Compound, Space group, Functional, Remark, Energy relative to the wurtzite structure [meV/atom]
rock-salt GaN, Fm-3m, MACE-MPA-0 (machine-learned potential), -, 505.7
zinc-blende CdS, F-43m, MACE-MPA-0 (machine-learned potential), doubtful: it includes the strain energy of another functional's geometry, 4.17
AlN, Fm-3m, PBE+D3(BJ), doubtful: it includes the strain energy of another functional's geometry, 107.1
rock-salt indium mononitride, Fm-3m, r2SCAN meta-GGA, -, 168.9